DFT results

Q: What does r2SCAN meta-GGA give for Sc₃Co₄Al (Pmmm)?
A: The ⟨q_Bader⟩(Sc) is 1.42 e, the ⟨q_Bader⟩(Co) is -1.40 e and the ⟨q_Bader⟩(Al) is 1.33 e.

Task: estimate the r2SCAN meta-GGA result for RbVWO6 (P312).
Answer: ⟨V_Bader⟩(Rb) 27.1 Å^3, ⟨V_Bader⟩(V) 6.3 Å^3, ⟨V_Bader⟩(W) 8.9 Å^3 and ⟨V_Bader⟩(O) 15.5 Å^3

Q: What does r2SCAN meta-GGA give for Sc₂RhPt (Fm3̄m)?
A: The ε_2^inter(0.5 eV) is 66, the ε_2^inter(0.75 eV) is 24, the ε_2^inter(1 eV) is 7.7, the ε_2^inter(1.25 eV) is 6.4, the ε_2^inter(1.5 eV) is 8.2 and the ε_2^inter(2 eV) is 6.1.

Q: What does r2SCAN meta-GGA give for MgAuF₅ (P1̄)?
A: The bulk modulus B is 38 GPa.

Q: What does r2SCAN meta-GGA give for Mg₂TlIn (R3̄m)?
A: The ε_2^inter(3 eV) is 8.6 and the ε_2^inter(5 eV) is 1.5.

Task: estimate the r2SCAN+rVV10 result for C6H2K2N2O4 (Pnma).
Answer: ⟨q_Bader⟩(K) 0.88 e, ⟨q_Bader⟩(C) 0.97 e, ⟨q_Bader⟩(O) -1.29 e, ⟨q_Bader⟩(N) -1.30 e and ⟨q_Bader⟩(H) 0.10 e

Task: estimate the r2SCAN+U+rVV10 result for K₂NiBr₅ (P4/mmm).
Answer: computed band gap 0.00 eV

Q: What does r2SCAN meta-GGA give for Ag2Zn (P-62m)?
A: The unscreened Drude plasma frequency ħω_p is 7.40 eV, the minimum Drude plasma frequency over polarization directions is 7.29 eV, the lowest plasmon frequency is 7.29 eV, the plasmonic figure of merit −ε′/ε″ at 633 nm is 0.88, the solar absorptance α_s (opaque) is 20 % and the T_lum (film thickness 10 nm) is 23 %.